crystal & system & functional & remark & nearest-neighbor Br–Ge distance [Å] & bromine–germanium separation for the 2nd through 4th closest neighboring germanium atoms [Å] \\
\hline
germanium (Ge) & substitutional bromine impurity (Br$_\text{Ge}$), charge +1 & DFT-r2SCAN & rough, as its electronic state depends on the k-points & 2.69 & 2.83 \\